When Al2Ga4SbPAs4 (Cm, monoclinic) is calculated with PBEsol, the hole mass (harmonic mean over directions) is 0.132 m_e, the shear modulus (Hill average) is 40.40 GPa, the Young's modulus (Hill average) is 101.3 GPa, the Poisson's ratio (Hill average) is 0.253 and the Vickers hardness (empirical estimate) is 6.100 GPa.
When TiNb15 (Pm-3m, cubic) (+0.8% (110) biaxial strain) is calculated with MS1, the calculated band gap is 0.00 eV.
When Zr2SnC (P63/mmc) (on the lattice of Zr2GeC) is calculated with HSE06, the calculated band gap is 0.00 eV.
We ran r2SCAN on Ta2Pd2GeSi (Pmc2_1, orthorhombic) and found that its density is 12.19 g/cm³, its mean distance to the nearest neighbour is 2.497 Å, its lattice constant a is 3.739 Å, its lattice constant b is 7.568 Å, its lattice constant c is 6.505 Å and its mean distance from the Pd site to its 4 nearest neighbours is 2.461 Å.
We ran PBEsol on La2Sc2HfZrPt4 (C222, orthorhombic) (under +6.75% shear between [100] and [001]) and found that its density of states within about 0.2 eV of the Fermi level is 0.878 states/eV per atom, its energy relative to the unstrained cell is 15.79 meV/atom and its shear stress is 3.247 GPa.
When Ca3AlN3 (Cmcm, orthorhombic) is calculated with PBEsol (remark: doubtful: the gap is so narrow that the bands may be inverted), the mean electron mass is 0.17 m_e.
When Fe3Rh5 (P4/mmm) is calculated with PET-OMat-S (machine-learned potential), the shear modulus (Hill average) is 137.7 GPa, the Young's modulus (Hill average) is 259.7 GPa, the elastic constant C11 is 266.4 GPa, the elastic constant C12 is -76.95 GPa, the elastic constant C13 is 29.13 GPa and the elastic constant C33 is 208.6 GPa.
When corrosive sublimate (HgCl2) (Pnma, orthorhombic) (+4.5% (100) biaxial strain) is calculated with LDA, the calculated band gap is 2.87 eV. When unstrained HgCl2 (Pnma) is measured, the band gap is 4.4 eV.
When Sr2LaTaO6 (C2/m, monoclinic) (-3% (001) biaxial strain) is calculated with PBEsol, the mean electron mass is 0.72 m_e.
When HoSCl (Pmmn, orthorhombic) (under uniaxial strain of -0.75% in the [001] direction) is calculated with rev-vdW-DF2, the lattice constant a is 4.021 Å, the lattice constant b is 5.328 Å, the lattice constant c is 7.286 Å, the density is 4.946 g/cm³, the mean distance to the nearest neighbour is 2.671 Å and the shortest distance from Ho to its first shell of neighbours is 2.653 Å.
We ran r2SCAN on V4ZnC2As (P-6m2) (-0.75% uniaxial strain along [11-20]) and found that its volume is 11.8 Å³/atom.
When SnPt3Te8 (P2/m, monoclinic) (-4.5% (010) biaxial strain) is calculated with TASK, the density of states within about 0.4 eV of the Fermi level is 0.297 states/eV per atom.
When Zr2WRu3Si3 (Amm2, orthorhombic) (-1.5% (001) biaxial strain) is calculated with PBEsol, the density of states within about 0.2 eV of the Fermi level is 0.535 states/eV per atom, the energy relative to the unstrained cell is 8.224 meV/atom and the mean in-plane stress, positive in tension is -6.073 GPa.
When W8Pt (I4/mmm, tetragonal) is calculated with EAM (force field), the lowest optical phonon at the zone centre (negative if imaginary) is 95.94 cm⁻¹.
When Ba4YSbO8 (Cmmm, orthorhombic) is calculated with HSE06, the calculated smallest direct gap is 4.943 eV.
When Mg3FeO4 (Cmmm, orthorhombic) is calculated with HSE06 (remark: not the ground state), the energy of formation is -2.47 eV/atom.
We ran PET-MAD-S 1.6+D3(BJ) (machine-learned potential) on SnH2F2 (C2/c, monoclinic) (remark: doubtful: it relaxed to a cell whose proportions differ from the given one's by over 8%) and found that its volume is 13.8 Å³/atom.
When Al3N2As (I-4m2) (-0.75% biaxial strain in the (001) plane) is calculated with HSE06, the calculated band gap is 0.00 eV.
When SrRuTeO6 (P312) (-1.5% biaxial strain in the (0001) plane) is calculated with r2SCAN, the volume is 14.0 Å³/atom.
When C6H6N2OS2 (P2_1, monoclinic) (at 2 gigapascals) is calculated with DD-PBE0, the calculated band gap is 3.41 eV.
When MnAsS4 (C2/m, monoclinic) (spin spiral with a rotation angle of 120°) is calculated with HSE06, the net moment is 0.00 μB/atom.
We ran PBEsol on Co4Au (I4/m, tetragonal) (spin-polarized, FM) and found that its energy of formation is 0.13 eV/atom.
When Y2NBi (P4/nmm) is calculated with PET-MAD-S 1.6 (machine-learned potential), the bulk modulus is 72 GPa.
We ran optB88-vdW on C18H12As4 (P-1, triclinic) (remark: doubtful: it includes the strain energy of another functional's geometry) and found that its energy of formation is 0.22 eV/atom.